DFT results

2-atom antimony cluster on the (111) surface of platinum, most stable structure located, not reacted with the substrate / r2SCAN+rVV10 (remark: this method missed its lab check; the program warned about an electronic state) / average adatom–adatom binding energy per atom of the cluster, isolated-adatom reference (positive = attractive) -0.26 eV / ΔE for detaching one adatom to infinite separation on the surface -0.52 eV / E_b = (E_slab + n E_atom − E_cluster/slab)/n 4.78 eV
SiH3CH3 adsorbed on Ni-terminated δ-Ni2Si(100) (axes b < a < c) precovered with 13.4 Si per nm², 1.05 nm² cell / r2SCAN+rVV10//rev-vdW-DF2 (remark: the same calculation in rev-vdW-DF2 missed its lab check on clean surfaces) / E_ad (negative = bound) -0.38 eV
ZnSe (F-43m) with Br on 6.25% of the Se sites (1.4×10²¹ cm⁻³), periodic array of neutral dopants, at the undoped r2SCAN lattice / DFT-r2SCAN (remark: the same calculation in HSE06 missed its lab check) / spin-orbit-induced relative change in m*_opt of the undoped host at equivalent rigid-band electron doping 0.0 %
hydroxylated monoclinic HfO2(-111), with 2.3 terminal OH and 2.3 bridging OH per nm², surface Hf atom (bonded to 6 O, and to F of the adsorbate; 1.6 Å below the adsorbate-free surface's top heavy atom; one of 2 alike) beside intact adsorbed TaF5, coverage 0.76 per nm² / r2SCAN ΔSCF on r2SCAN+rVV10 geometries (remark: its lab check passed, but had no case like this; partly dissociated, with a bond stretched by over 18%; a bond of the surface opens; less sure for a transition metal in a compound) / Hf 4f7/2 binding energy shift relative to the substrate peak 0.40 eV / Hf 4f7/2 CLS in the initial-state approximation, relative to the substrate peak 0.20 eV / final-state contribution to the Hf 4f7/2 core-level shift relative to the substrate peak 0.20 eV
Si on Hf's site near the interface of Hf0.5Zr0.5O2/SiO2 on Si(001), 0.8 Å into the amorphous SiO2 from interface 2, the first interface of SiO2 with Hf0.5Zr0.5O2, at a site bonded to 5 O, Fermi level at the VBM of Si, against Si and hcp Hf / DFT-HSE06 (remark: one site in one model; a hybrid's energy for a metal is a doubtful reference; not checked against measurements) / formation energy, charge state -1 4.90 eV / formation energy, charge state -2 5.71 eV
C-doped InAlP2 (P-4m2, 6.25% of Al sites substituted, 6.8×10²⁰ cm⁻³), chemically ordered alloy, neutral supercell dopants, host r2SCAN lattice constants, m site symmetry, SOC neglected / TASK on r2SCAN geometries (remark: not checked against measurements; another form is close in energy, and other methods may prefer it) / change in VBM energy due to doping, with the host atom cores as reference 0.075 eV / remaining spectral weight at the top of the valence band 79 % / C-projected weight of the valence-band edge 0.6 % / VBM spin splitting (minority − majority) 0.035 eV / change in CBM energy due to doping, with the host atom cores as reference 0.087 eV / Bloch spectral weight of the CB edge 79 %
vacant As site close to the coherent, pseudomorphic Al0.25Ga0.75As/GaAs(001) interface, depth in Al0.25Ga0.75As = 7.8 Å relative to interface 2, first-shell neighbours 1×Al, 3×Ga / DFT-r2SCAN (remark: one site in one model; shallow levels aren't counted) / equilibrium charge state with E_F = E_VBM of GaAs 1 e / thermodynamically stable charge state at E_F = E_CBM in GaAs -3 e
alpha-quartz O2Si, N_O–Hf_Si center, charge +2, spin 1/2, about C1 symmetry, nucleus: Si with 4 O at 1.58 to 1.74 Å, 2.74 Å from the atom with the most spin / r2SCAN on HSE06 geometries (remark: the isotropic part lacks core polarization) / ²⁹Si isotropic hyperfine coupling constant 7.09 MHz / ²⁹Si anisotropic hyperfine parameter b (with A∥ = a + 2b) -1.05 MHz